DFT results

Compound	Space group	System	Functional	Calculated electronic band gap [eV]
Ru2NiGe2	#107	-	r²SCAN	0.00
Cl	#61	at a pressure of 2 GPa	r2SCAN+D3(BJ)	2.11
C6N12O16	#14	at a pressure of 2 GPa	rVV10	2.43
FePtNi3	#63	-	SOGGA	0.00
ordered PbS0.2Te0.4Se0.4	#44	+0.5% uniaxial strain parallel to [010]	HSE06	0.78
ordered Sc0.375Ga0.25Al0.375N	#35	-	PBEsol0	4.51
Zr2Ir2Cu	#15	fixed Zr2Co2Cu cell	HISS	0.00
AgRbLi2Te2	P4mm	-	PBEsol	0.00
ordered Mg0.5Hg0.5PbAs2	#82	-0.5% equibiaxial strain in (001)	HSE06	0.00
CF4	#36	-	PBEsol+D3	10.66
YCuO3	#221	-	PBEsol+SOC	0.00
CdNi4Ga3	#166	-	r2SCAN-L	0.00
Hf5C4P	#71	-	HSE06	0.00
Ba2PbRu3O9	#166	-	v2-sregTM	0.00
FePtNi14	#38	-2.25% equibiaxial strain in (100)	HISS	0.00
LiCrSe2	R-3m	-	HSE06	1.35